Computed values

DFT-r2SCAN gives the (100) surface of orthorhombic yttrium monoaluminate (2 O termination above Y) a surface energy per unit area of 1.69 J/m2.
DFT-r2SCAN gives the (111) surface of cubic Y6In2N [No. 225] (Y3In termination above N) a surface energy per unit area of 0.98 J/m2.
DFT-r2SCAN gives the (101) surface of tetragonal SrAgTeF [No. 129] (Sr termination above AgF) a surface energy per unit area of 0.51 J/m2.
r2SCAN+U+rVV10 predicts that the (001) surface of triclinic CoSb2S2O4F12 [No. 2] (F termination above F and O) has a surface energy per unit area of 0.11 J/m2.
DFT-r2SCAN gives the (001) surface of tetragonal Mg5Rh4Au [No. 123] (a half layer of Au termination above Mg) a surface energy per unit area of 1.30 J/m2.
DFT-r2SCAN gives the (20-1) surface of monoclinic Ca2Bi2O2S3 [No. 12] (S termination above Bi) a surface energy per unit area of 0.27 J/m2.
DFT-r2SCAN gives the (001) surface of orthorhombic Hf3BN2 [No. 71] (HfN termination above HfB) a surface energy per unit area of 2.72 J/m2.
r2SCAN+rVV10 predicts that the (100) surface of CdZn4Te4Se [Imm2] (ending in CdZn4Te4Se over CdZn4Te4Se) has a surface energy per unit area of 0.44 J/m2.